DFT results

B3PW91 gives MgCr2Te4 (I41/amd, #141) a calculated width of the largest electronic gap close to EF of 1.058 eV, a calculated ε(lowest unoccupied) − ε(highest occupied) of 1.058 eV and a maximum local spin moment of 3.230 Bohr magnetons.
GW (G0W0 from PBEsol) predicts that a neutral arsenic antisite on the antimony site (As(Sb)) in InAl3As3Sb (R3m, #160) (32 atoms per supercell) has a calculated width of the largest electronic gap close to EF of 1.217 eV and a calculated ε(lowest unoccupied) − ε(highest occupied) of 1.217 eV.
DD-PBE0 gives a neutral Lu vacancy in LuTaO4 (P21/c) (48-atom cell) a calculated width of the largest electronic gap close to EF of 2.738 eV, a calculated ε(lowest unoccupied) − ε(highest occupied) of 2.710 eV, a net magnetic moment of the simulation cell (spin only) of 3 Bohr magnetons and a maximum local spin moment of 0.814 Bohr magnetons.
HSEsol predicts that a substitutional nitrogen impurity at the oxygen site (N(O)) (next to 1 Mo) in NaH3Co2Mo2O10 (C2/m, #12) (1 of 20 replaced) has a calculated width of the largest electronic gap close to EF of 2.059 eV, a calculated ε(lowest unoccupied) − ε(highest occupied) of 2.059 eV, a net magnetic moment of the simulation cell (spin only) of 13 Bohr magnetons and a maximum local spin moment of 2.926 Bohr magnetons.